First-principles data

crystal  space group  system  theory  remark  defect–dislocation binding energy at EF = EV + 0.19 eV, positive for attraction [eV]  defect–dislocation binding energy at EF = EV + 0.8 eV, positive for attraction [eV]
Si  Fd-3m  Zn on Si's site at the Frank partial of interstitial type, Burgers vector 1/3⟨111⟩, line along ⟨110⟩, fault plane (111), core structure: 5/7 ring, with every atom fourfold, one defect per 15.4 Å of line  HSE06 on r2SCAN geometries  the same calculation in r2SCAN missed its lab check  2.48  1.76